{"compound": "La₂Cu₄AsP₃", "space_group": "P4̄m2", "method": "r2SCAN meta-GGA", "remark": "metallic, and in good metals electrons carry most of the heat", "bulk over shear modulus": 2.45, "longitudinal sound speed [km/s]": 4.96, "transverse sound speed [km/s]": 2.55, "mean sound speed [km/s]": 2.86, "Debye temperature [K]": 330, "minimum lattice thermal conductivity [W/(m K)]": 0.84}
{"compound": "Cu(AsF₆)F", "space_group": "Imma", "method": "r2SCAN meta-GGA", "bulk over shear modulus": 1.59, "longitudinal sound speed [km/s]": 3.13, "transverse sound speed [km/s]": 1.83, "mean sound speed [km/s]": 2.03, "Debye temperature [K]": 250, "minimum lattice thermal conductivity [W/(m K)]": 0.65}